Within r²SCAN+rVV10, the band of the Si-O stretch of OH bonded to Si (mixed with the Si-O stretch of O bonded to Hf and Si; one mode per cell) at the reacting site before the step (O)2Hf(NEtMe)2* + H2O → (O)2Hf(NEtMe)(OH)* + HNEtMe (earlier: Hf(NEtMe)4 binds at O-H and loses NEtMe as HNEtMe, then the grafted group loses NEtMe as HNEtMe to another O-H) on amorphous SiO2 with 4.1 OH per nm² (1.5 nm² cell) (remark: not checked against measurements; one small patch, and a learned potential made the glass) is found to have an integrated IR absorption intensity per cell, polarised along the surface normal of 16 km/mol.
Within r²SCAN on r²SCAN+rVV10 geometries, a surface Ru atom (bonded to 3 H and 9 Ru, and to Si of the adsorbate; 0.2 Å above the adsorbate-free surface's top heavy atom) beside intact adsorbed SiH2 on Ru(0001)-(1×1)-H with H in all fcc hollows (surface concentration Γ = 0.99 nm⁻²) (remark: a bond of the surface opens) is found to have a ground-state partial charge on Ru from Bader analysis of 0.11 e and a Q_Bader of Ru (final state, incl. core-hole charge) of -0.19 e.
Within r²SCAN+rVV10//rev-vdW-DF2, the H-transfer step from adsorbed CH3NC(CH3)NC to the Co(0001) surface, CH3NC(CH3)NC* → CH2NC(CH3)NC* + H* (remark: the same calculation in rev-vdW-DF2 missed its lab check) is found to have a forward barrier E_a,fwd, referenced to the adsorbed reactant of 0.78 eV.
Within harmonic transition-state theory on r²SCAN+rVV10//rev-vdW-DF2, AlH3(N(CH3)3)(a) → AlH3(a) + N(CH3)3(a) over Mo (110) at a Br precoverage of 5.3 per nm² (A = 1.12 nm²) (remark: the same calculation in rev-vdW-DF2 missed its lab check on clean surfaces' barriers; the layer rearranges into a higher form than its reference, and a lower one may exist; only an estimate, as no saddle converged; may be too fast, as any rise to the separated fragments isn't counted) is found to have a log₁₀ of the reaction probability per gas-surface collision at 300 °C, without blocking by the layer of 0.0.
Within r²SCAN, Pd on Al's site in wurtzite AlN (space group P63mc) (net spin 1 μB at charge +2 and 2 μB at charge +1) (remark: one charge would lose its carrier to a band; such values missed their lab check) is found to have a Franck–Condon energy E_FC in final charge state +2, from the ground-state geometry of initial charge state +1 of 0.44 eV, a mean number of phonons emitted (Huang–Rhys factor) on relaxing in charge state +2 from the charge +1 geometry of 7.0, an effective vibrational energy ħΩ of the charge +2 state along the +2/+1 configuration coordinate of 46 meV, a Franck–Condon energy E_FC in final charge state +1, from the ground-state geometry of initial charge state +2 of 0.51 eV, a mean number of phonons emitted (Huang–Rhys factor) on relaxing in charge state +1 from the charge +2 geometry of 7.8 and an effective vibrational energy ħΩ of the charge +1 state along the +2/+1 configuration coordinate of 51 meV.
a free-standing (010) film of 2 cation layers cut from polar orthorhombic (Pca21) ZrO2 (polar axis c, with 2 × (O replaced by 2 F) on each face per 27 Å² cell) was studied in one-shot HSE06 on r²SCAN+rVV10 orbitals and geometries (remark: not checked against measurements; it may have no barrier to the lower form; only metastable; the k-mesh can miss a band edge), where its VBM depth below the mean vacuum level of the two faces equals 11.11 eV, its electron affinity averaged over both surfaces equals 4.30 eV and its computed band gap (counting any surface states) equals 6.81 eV.
An In atom (neighbours O at 2.02, 2.14, 2.16, 2.21 and 2.25 Å; nearest metal Ga at 3.27 Å) in amorphous 1:2:1 indium-gallium-zinc oxide (quenched, defect-free, sample ID 6) was studied in LAK ΔSCF on r²SCAN geometries (remark: not checked against measurements; a learned potential made the glass), where its In 3d BE shift vs. mean In BE of the defect-free film equals 0.03 eV.
Within HISS, a regular Ga-O bond near the interface of amorphous SiO2 on β-Ga2O3(-201) (0.0 Å into the β-Ga2O3 from interface 1, total charge 0, reaction: Ga-O + H2O → Ga-OH + H-O) (remark: one path at one site in one model; the bonds that change differ from those named; not checked against measurements) is found to have an energy barrier from the initial state to the transition state of 0.21 eV, a backward barrier of 0.82 eV and a total-energy change from initial to final state of -0.61 eV.
A Ga atom (bonded to 4 O at 1.82 to 1.92 Å) in amorphous gallium zinc oxide with an atomic Ga:Zn ratio of 2:1 (quenched, defect-free, sample ID 3) was studied in r²SCAN with semicore states (remark: such values missed their lab check; a learned potential made the glass), where its nuclear quadrupole coupling constant C_Q of ⁷¹Ga equals 23.1 MHz.
Within r²SCAN+rVV10, monoclinic (P21/c) ZrO2 with Sc on 12.5% of the cation sites and Mo on 6.25% of the cation sites (stress-free, one quasi-random Zr26Sc4Mo2O64 cell) (remark: not checked against measurements) is found to have a pseudocubic short-axis length of 5.101 Å, an intermediate pseudocubic lattice parameter of 5.212 Å and a max(a_pc, b_pc, c_pc) of 5.260 Å.
aqueous [ReO3(C2HO4)(H2O)2] (octahedral, singlet, ligand bound by 1 carboxyl O, protonated at carboxyl O; ligand, in any protonation state: oxalate) was studied in ωB97M-V/SMD//B3LYP-D4 with 12 explicit outer waters (remark: a species may have a lower form), where its Σq_IAO(outer H2O) equals 0.29 e.
Within DD-r²SCAN, a nitrogen vacancy paired with gallium-site iron (VN–FeGa) in gallium nitride (spin state with total moment 4 μB for defect charge 0 and 3 μB for defect charge -1) is found to have an offset ΔQ of the potential energy curve minima for charge states 0 and -1 of 3.40 amu^½ Å and a largest shift in atomic position between the relaxed 0 and -1 charge states of 0.37 Å.
interstitial H in amorphous In-Ga-Zn oxide (In:Ga:Zn = 2:1:1) (171-atom sample no. 1) was studied in HISS + transition-state theory with r²SCAN prefactors (remark: a learned potential made the glass; the activation energy is too high, to judge by measurements), where its log10 diffusion coefficient (cm²/s) of the defect with charge +1 at T = 100 °C equals -17.2.
One impact of a neutral 25 eV Xe atom on HfO2(-111) (monoclinic, fluorinated, 18.3 F/nm²) (vertical incidence, aimed 0.1 Å from the highest Hf, line passing 0.54 Å from an F at z = +1.8 Å and 0.10 Å from an Hf at z = 0 (z up from the top), slab 0 K, at the projectile's peak force) was studied in r²SCAN molecular dynamics (remark: the total energy wasn't well conserved; one trajectory, not a mean), where its instantaneous projectile kinetic energy equals 2.51 eV.
Tantalum in an interstitial position (Ta_i) in corundum (alumina) (net spin moment: 2 μB for charge -1, 1 μB for charge -2, metastable defect configuration for charge -1) was studied in HISS (remark: one charge is never the lowest (negative U)), where its offset ΔQ of the potential energy curve minima for charge states -1 and -2 equals 2.07 amu^½ Å and its largest shift in atomic position between the relaxed -1 and -2 charge states equals 0.17 Å.
the first transition state in the aqueous cleavage of the Sc-O bond of ScCl2(H2O)-OSc(OH)2(H2O) (a cluster model of Sc2O3) by HF with H3O⁺ (3 further explicit waters, etchant at 1 mol/L, its parts already together, a path on which the metal first binds the new group; at this point: Sc-F forms) was studied in B3LYP-D4/C-PCM, where its length of the Sc–O bond to the leaving group equals 2.086 Å, its imaginary frequency magnitude equals 125 1/cm, its scandium–fluorine separation along the forming bond equals 2.687 Å and its bond angle between the attacking and departing groups equals 80 °.
Within r²SCAN ΔSCF on r²SCAN+rVV10 geometries, a Cl atom (bonded to Zr; one of 3 alike) of intact adsorbed ZrCl4 on bare (100)-oriented germanium surface with asymmetric dimers in a primitive (2×2) pattern (surface concentration Γ = 0.78 nm⁻²) (remark: its lab check passed, but had no case like this) is found to have a binding energy E_b of the chlorine 2p3/2 level with respect to the vacuum level of the surface without adsorbates (calibrated to one measured line) of 203.22 eV.
an O vacancy near the SiO2/Si(001) interface (model 3) (0.9 Å into the Si from interface 1, total charge 0, reaction: among the atoms of Si-Si + NH3, a step that breaks N-H and forms Si-H) was studied in r²SCAN (remark: one path at one site in one model; a more direct path may be much lower; not checked against measurements), where its energy barrier from the initial state to the transition state equals 0.45 eV and its backward barrier equals 0.84 eV.
Within r²SCAN on r²SCAN+rVV10 geometries, an Al atom (bonded to 3 C, and to F of the surface) of intact adsorbed AlEt3 on F-covered Si(100)-p(2×1) with all dimers doubly occupied (one F per dimer Si) (surface concentration Γ = 0.85 nm⁻²) (remark: at best metastable, as a reacted form is lower) is found to have a ground-state partial charge on Al from Bader analysis of 2.28 e, a Q_Bader of Al (final state, incl. core-hole charge) of 2.31 e and a gain in QTAIM electron population of the adsorbate due to the core hole (exaggerates the charge transfer) of 0.11.
the aqueous cleavage of the Ge-Si bond of GeH2F-SiH3 (a cluster model of SiGe) by HF2⁻ (3 further explicit waters, etchant at 1 mol/L, associative path) was studied in LC-ωPBE-D3(BJ)/SMD//B3LYP-D4 (remark: this method missed its lab check; in ωB97M-V/SMD it lies below a neighboring minimum, so is no barrier from that side), where its free energy of TS3 with respect to the isolated reactants at 25 °C for Ge–F bond formation with 2 hydrogen transfers equals 161.4 kJ mol⁻¹.
Within r²SCAN ΔSCF on HSE06 geometries, an N atom (bonded to 3 Si at 1.71 to 1.75 Å; 2.8 Å from the defect's centre; 6.4 Å into the amorphous Si3N4 from the other interface) at an N vacancy (charge +1; 6.2 Å into the amorphous Si3N4 from the interface) in a stack of SiO2 on Si3N4 (remark: atoms' shifts narrowly missed their lab check; one small model of the interface) is found to have a defect-induced shift in the N 1s binding energy of the same atom of 0.31 eV.
polar Pca2₁ ZrO2 containing Lu on 6.25% of cation sites together with compensating O-site vacancies on 1.56% of O sites (polar-phase (001) in-plane lattice, ε_∥ = -2%, this phase in its lowest-energy epitaxial orientation, single quasirandom Zr30Lu2O63 supercell) was studied in r²SCAN (remark: not checked against measurements), where its computed band gap (counting any defect levels) equals 3.82 eV.
The ligand transfer F* + Htfac → tfac* + HF (tfac = trifluoroacetylacetonate), which hands tfac to a top Zn atom (originally bonded to 4 F and 1 O) on fluorinated wurtzite ZnO(10-10), with 11.9 F per nm² (1.34 nm² cell) was studied in r²SCAN+rVV10 (remark: the surface is metastable, as it has a lower form), where its length of the newly formed O-Zn bond in the product equals 2.06 Å.
Pt on Ti's site in amorphous Ru50Ti50 (mean over sites) was studied in PBEsol on r²SCAN geometries (remark: not checked against measurements; a learned potential made the glass; only 1 site gave a value), where its substitutional formation energy referenced to bulk Pt and bulk Ti equals -0.06 eV.